{"compound": "free-standing Hf₀.₅Zr₀.₅O₂ slab (parent phase: non-polar orthorhombic Pbcn, orientation: (111), cation layers: 5)", "system": "orientation referred to a 4.9 Å × 5.7 Å × 5.2 Å cell, cation planes alternately Hf and Zr, 2 surface O replaced 1:1 with NH per 48 Å² on each face", "method": "r2SCAN+rVV10", "remark": "not checked against measurements; it may have no barrier to the lower form; sensitive to the arrangement of H; only metastable", "mean bond length of O bound to 3 cations (at the face with the lower vacuum level) [Å]": 2.14, "mean Bader charge of O bound to 3 cations (at the face with the lower vacuum level) [e]": -1.36}